Calculated properties

According to HSE06+D3, CTe2 (carbon ditelluride) in Pbcn (-1.6% biaxial strain in the (001) plane) has a longest distance from C to its first shell of neighbours of 1.896 Å and a strain normal to the (001) plane of 0.961 %.
According to HSE06+D3, C4OS5 in Pc (at 8 GPa) has a longest distance from C to its first shell of neighbours of 1.713 Å and a change in volume of -28.87 %.
At the HSE06+D3 level, CO2 in Pbcn (at 3 GPa) shows a longest distance from C to its first shell of neighbours of 1.160 Å.
According to HSE06+D3, C8H10N2O6 in P1 (at 4.5 GPa) has a longest distance from C to its first shell of neighbours of 1.316 Å and a change in volume of -16.74 %.